Simulation summary

Within PBEsol, the (111) surface plane of cubic Mg6In2N (Fm-3m, #225) (20.4 Å thick layer) is found to have an average DOS within approximately ±0.2 eV of the Fermi level of 0.413 states/eV per atom. Within r2SCAN+SOC, tetragonal BaAu2AgGa (I-4m2, #119) is found to have an average DOS within approximately ±0.2 eV of the Fermi level of 0.396 states/eV per atom. Within PBEsol, a (110) thin film of Fe3PtNi2 (about 7 Å thick, orientation given in the ordered crystal's axes, with manganese in place of the outermost iron) is found to have an average DOS within approximately ±0.2 eV of the Fermi level of 0.887 states/eV per atom, a spin polarization P close to the Fermi level of -38.57 % and a largest local spin magnetic moment μ_spin of 3.805 μB. The (100) surface plane of tetragonal CoPdSi (P4/nmm, #129) (10.5 Å thick layer) was studied in r2SCAN+rVV10, where its average DOS within approximately ±0.2 eV of the Fermi level equals 0.491 states/eV per atom, its spin polarization P close to the Fermi level equals 6.86 % and its largest local spin magnetic moment μ_spin equals 1.459 μB. rhombohedral YPt2Al (R-3m, #166) was studied in HSE06, where its average DOS within approximately ±0.2 eV of the Fermi level equals 0.419 states/eV per atom and its ⟨vF⟩ equals 7.388 10⁵ m/s. A (010) thin film of LaNi2Zn5 (about 7 Å thick, orientation given in the ordered crystal's axes, with magnesium in place of the outermost zinc) was studied in PBEsol, where its average DOS within approximately ±0.2 eV of the Fermi level equals 0.599 states/eV per atom. Within PBEsol, tetragonal TaNb2Mn3 (P4/mmm, #123) is found to have an average DOS within approximately ±0.2 eV of the Fermi level of 0.334 states/eV per atom, a Hill-averaged shear modulus GH of 103.7 GPa, a Young's modulus E in the Hill approximation of 272.8 GPa, a single-crystal elastic constant C11 of 474.0 GPa, a single-crystal elastic constant C12 of 128.9 GPa and a single-crystal elastic constant C13 of 133.3 GPa. tetragonal Ag2Cu (P4/nmm, #129) was studied in HISS, where its average DOS within approximately ±0.2 eV of the Fermi level equals 0.227 states/eV per atom. Ti2Pd2In (P4/mbm) was studied in LDA, where its average DOS within approximately ±0.2 eV of the Fermi level equals 0.874 states/eV per atom. The (100) surface of Hf2Ge (I4/mcm) (6.5 Å film) was studied in r2SCAN, where its average DOS within approximately ±0.2 eV of the Fermi level equals 0.744 states/eV per atom. The (100) surface of Pd2Al (Pnma) (8.1 Å film) was studied in r2SCAN, where its average DOS within approximately ±0.2 eV of the Fermi level equals 0.413 states/eV per atom. The (11-20) surface of NbCuSe2 (P63mc) (3.5 Å film) was studied in r2SCAN, where its average DOS within approximately ±0.2 eV of the Fermi level equals 0.854 states/eV per atom. Within PBEsol, the (001) surface plane of tetragonal Ni4Al (I4/m, #87) (7.1 Å thick layer) is found to have an average DOS within approximately ±0.2 eV of the Fermi level of 1.622 states/eV per atom. The (101) surface plane of tetragonal W3RuIr2 (P4/mmm, #123) (8.0 Å thick layer) was studied in vdW-DF-C09, where its average DOS within approximately ±0.2 eV of the Fermi level equals 0.928 states/eV per atom. W2CoNi (C2/m) was studied in HSE06, where its average DOS within approximately ±0.2 eV of the Fermi level equals 0.636 states/eV per atom and its ⟨vF⟩ equals 4.667 10⁵ m/s. Within HSE06, the (100) surface plane of tetragonal SrCa2Ga2 (I4/mmm, #139) (12.1 Å thick layer) is found to have an average DOS within approximately ±0.2 eV of the Fermi level of 0.625 states/eV per atom. Within TASK, orthorhombic BaAuGe2 (Cmcm, #63) is found to have an average DOS within approximately ±0.2 eV of the Fermi level of 0.348 states/eV per atom. The (001) surface of Nb4InTe4Se4 (F-43m) (16.5 Å film) was studied in PBEsol, where its average DOS within approximately ±0.2 eV of the Fermi level equals 0.505 states/eV per atom. The (100) surface plane of orthorhombic TiV2Mn (Immm, #71) (4.4 Å thick layer) was studied in LDA (remark: doubtful), where its average DOS within approximately ±0.2 eV of the Fermi level equals 1.154 states/eV per atom, its spin polarization P close to the Fermi level equals -6.10 % and its largest local spin magnetic moment μ_spin equals 3.571 μB. The (001) surface plane of orthorhombic Sc6Ag5Sn (Immm, #71) (14.4 Å thick layer) was studied in HSE06, where its average DOS within approximately ±0.2 eV of the Fermi level equals 0.624 states/eV per atom. The (010) surface plane of orthorhombic Ti3Ru (Immm, #71) (13.3 Å thick layer) was studied in PBEsol, where its average DOS within approximately ±0.2 eV of the Fermi level equals 1.277 states/eV per atom. Within HSEsol, tetragonal PtNi8 (I4/mmm, #139) is found to have an average DOS within approximately ±0.2 eV of the Fermi level of 0.355 states/eV per atom, a spin polarization P close to the Fermi level of -38.57 % and a largest local spin magnetic moment μ_spin of 1.059 μB. The (110) surface plane of tetragonal Hf4PdCu (P4/mmm, #123) (6.7 Å thick layer) was studied in r2SCAN, where its average DOS within approximately ±0.2 eV of the Fermi level equals 0.921 states/eV per atom. tetragonal Ta4Co5 (I4/mmm, #139) was studied in MVS, where its average DOS within approximately ±0.2 eV of the Fermi level equals 0.936 states/eV per atom. Within TASK, the (101) surface plane of tetragonal Ca3Ag2Zn (P4/mmm, #123) (13.8 Å thick layer) is found to have an average DOS within approximately ±0.2 eV of the Fermi level of 0.562 states/eV per atom. trigonal BaSrPd2P2 (P-3m1, #164) was studied in r2SCAN, where its average DOS within approximately ±0.2 eV of the Fermi level equals 0.597 states/eV per atom. Within r2SCAN+rVV10, the (10-10) surface of Y3NiIn2Ga3 (P-62m) (12.3 Å film) is found to have an average DOS within approximately ±0.2 eV of the Fermi level of 0.517 states/eV per atom. The (10-10) surface plane of hexagonal Mg3Y3AuCu2 (P-62m, #189) (12.8 Å thick layer) was studied in rev-vdW-DF2, where its average DOS within approximately ±0.2 eV of the Fermi level equals 0.896 states/eV per atom. The (10-10) surface plane of hexagonal Sc3RuCo2Sn3 (P-62m, #189) (6.4 Å thick layer) was studied in vdW-DF2, where its average DOS within approximately ±0.2 eV of the Fermi level equals 0.934 states/eV per atom and its largest local spin magnetic moment μ_spin equals 0.001 μB. The (100) surface plane of orthorhombic BaAg5Zn2 (Immm, #71) (10.4 Å thick layer) was studied in r2SCAN, where its average DOS within approximately ±0.2 eV of the Fermi level equals 0.391 states/eV per atom. hexagonal Cu5Al (P-62m, #189) was studied in PBEsol, where its average DOS within approximately ±0.2 eV of the Fermi level equals 0.284 states/eV per atom. Within HISS, the (110) surface plane of cubic Sc2ZnGa (Fm-3m, #225) (4.7 Å thick layer) (remark: doubtful) is found to have an average DOS within approximately ±0.2 eV of the Fermi level of 0.777 states/eV per atom.